Computed values

| formula | space group | theory | result |
|---|---|---|---|
| Ba₈AgAu₃ | R3̄m | r2SCAN+rVV10 | shear modulus of elasticity 5.5 GPa; Young's modulus 14.4 GPa; ν 0.31; theoretical density 5.18 g/cm³; bulk modulus B 12.1 GPa; Ranganathan–Ostoja-Starzewski anisotropy index 0.45 |
| TaNb₃Mo₈ | Immm | r2SCAN | Mo–Mo nearest-neighbor distance 2.73 Å; shortest Nb–Mo bond length 2.79 Å; shortest Ta–Mo bond length 2.79 Å |
| Y₃PO₃ | C2/m | HSE06 | calculated direct band gap 2.28 eV; calculated Eg^SOC 2.10 eV |
| NaTiSbO₅ | C2/c | r2SCAN shifted to the HSE06 gap | static index of refraction (electronic only) 1.85; ε_inf 3.42; n at 589 nm 1.88; long-wavelength birefringence 0.070; birefringence Δn at 589 nm 0.075; reciprocal dispersive power 36 |